First-principles data

Formula & System & Method & Remark & Result \\
\hline
freestanding (101)-oriented tetragonal Hf$_{0.5}$Zr$_{0.5}$O$_2$ (P42/nmc) thin film with a thickness of 6 cation layers & indexed on a 3.6 × 3.6 × 5.2 Å cell, Hf and Zr in alternate planes, with 2 H2O taken up on each face, doped with 1 Ti for Hf per 45 Å² cell, dopants in the second cation layer at the face with the higher vacuum level before doping & PBEsol on r2SCAN+rVV10 geometries & not checked against measurements; sensitive to the arrangement of H & change in the vacuum-level step ΔE$_{vac}$ due to doping (high-E$_{vac}$ minus low-E$_{vac}$ surface, labeled before doping) -0.02 eV \\
polar o-phase (Pca21) HfO$_2$ (111) film with 6 layers of metal ions and vacuum on both sides & polar axis c, OH⁻ and H⁺ added on the positive and negative faces (1 × each), co-doped 2 La for Hf and 1 O vacancy per 45 Å² cell, dopants in the negative face's top cation layer & PBEsol on r2SCAN+rVV10 geometries & not checked against measurements; includes a lasting rearrangement of the host; sensitive to the arrangement of H & vacuum-level step change ΔΔE_vac (doped minus undoped, positive minus negative side of the polarisation) 0.65 eV \\
slab model of the monoclinic Hf$_{0.5}$Zr$_{0.5}$O$_2$ ($\bar{1}$11) surface (P21/c, free-standing, 6 cation layers) & Hf and Zr in alternate planes, with 2 H2O taken up on each face, doped with 1 Sr for Hf and 1 O vacancy per 44 Å² cell, dopants in the middle layers & LDA on r2SCAN+rVV10 geometries & not checked against measurements; sensitive to the arrangement of H; its sign can depend on which middle layer the dopants took & change in the vacuum-level step ΔE$_{vac}$ due to doping (high-E$_{vac}$ minus low-E$_{vac}$ surface, labeled before doping) -0.10 eV \\
a free-standing (-111) film of 6 cation layers cut from monoclinic (P21/c) HfO2 & with 2 H2O taken up on each face, doped with 2 Gd for Hf and 1 O vacancy per 44 Å² cell, dopants in the outermost cation layer & LDA on r2SCAN+rVV10 geometries & not checked against measurements; sensitive to the arrangement of H & change in vacuum-level offset upon doping (face nearer the dopants minus far face) -1.44 eV \\
polar o-phase (Pca21) ZrO$_2$ (111) film with 6 layers of metal ions and vacuum on both sides & c-polarized, +P face with 1 extra OH⁻ and −P face with 1 extra H⁺, doped 2 Y for Zr with 1 O vacancy per 46 Å² cell, dopants at the +P surface & LDA on r2SCAN+rVV10 geometries & not checked against measurements; includes a lasting rearrangement of the host; sensitive to the arrangement of H & vacuum-level step change ΔΔE_vac (doped minus undoped, positive minus negative side of the polarisation) -0.80 eV \\
polar o-phase (Pca21) Hf$_{0.5}$Zr$_{0.5}$O$_2$ (001) film with 6 layers of metal ions and vacuum on both sides & polarization parallel to c, Hf and Zr on alternate planes, 1×2 cell, 2 × (OH⁻ added at the polarization's positive face, H⁺ added at its negative face), 2 Dy substituting Hf and 1 O vacancy per 53 Å² cell, dopants in the middle layers of the film & LDA on r2SCAN+rVV10 geometries & not checked against measurements; includes the doped film's leaving its phase; includes a move of the O vacancy to the surface; sensitive to the arrangement of H; its sign can depend on which middle layer the dopants took & vacuum-level step change ΔΔE_vac (doped minus undoped, positive minus negative side of the polarisation) -2.73 eV \\